Within HSE, GePS (Pnma) is found to have a calculated lowest direct bandgap of 1.80 eV. WMo₃S₈ (P6₃/mmc, #194) was studied in r2SCAN+rVV10, where its κ_L along the highest-κ direction at 300 K (r2SCAN, BTE) equals 63.59 W/mK. K₂CuO₂ (Immm, #71) was studied in r2SCAN+U, where its magnetization M equals 0.00 μB per atom. Po₂Te (P4/mmm, #123) was studied in r²SCAN, where its magnetization M equals 0.00 μB per atom.